Computed values

Crystal	Space group	Method	Remark	Orientationally averaged effective hole mass (harmonic average) [m_e]
Ga3Al2P4Sb	Cm, monoclinic	LAK	-	0.307
C14H14I2N2OZn	P-1, triclinic	r²SCAN+D3(BJ)-ATM	doubtful	2.801
SrAg2SiO3Se	P1	r2SCAN	-	0.843
ε-TeI4	-	LDA	-	1.957